Computed values

[transition-state theory on ωB97M-V//r2SCAN+rVV10] amorphous SiO2 with 4.1 OH per nm², diethylzinc adsorbed on a full inhibitor layer of (dimethylamino)trimethylsilane (bound by SiMe3(NMe2) + H* → SiC3H9* + C2H7N; 2.8 per nm²), less one molecule per cell,, 1.45 nm² cell, gas at 10 Pa (remark: not checked against measurements; one patch of a glass that a learned potential made; the slab has a lower form; with estimated vibrations): log10(equilibrium coverage) of the molecularly adsorbed species at 250 °C, as a fraction of sites and with reactions neglected = -5.7